Compound & Space group & System & Method & Remark & Result \\
\hline
GaAlSb$_{2}$ & P$\bar{4}$m2, no. 115 & Fe on the Al site, alloy with an ordered atomic arrangement & r2SCAN+rVV10 with HSE06 band edges & such peaks were too low in GaN; this method missed its lab check on levels & PL band maximum ħω_max for radiative capture of a CBM electron in charge state 0 0.51 eV \\
MgZnSe$_{2}$ & P$\bar{4}$m2, no. 115 & Ru on the Zn site, alloy with an ordered atomic arrangement & r2SCAN+rVV10 with HSE06 band edges & such peaks were too low in GaN & photoluminescence peak energy for radiative recombination of a valence-band hole with the defect in charge state -1 2.10 eV \\
InAlP$_{2}$ & P$\bar{4}$m2, no. 115 & vanadium on the Al site & r2SCAN with HSE06 band edges & such peaks were too low in GaN; this method missed its lab check on levels & photoluminescence peak energy for radiative recombination of a valence-band hole with the defect in charge state -1 1.51 eV \\
bromellite (beryllium monoxide) & - & W on the Be site & r2SCAN with HSE06 band edges & an unsure finite-size correction; such peaks were too low in GaN & PL band maximum ħω_max for radiative capture of a CBM electron in charge state +2 3.88 eV \\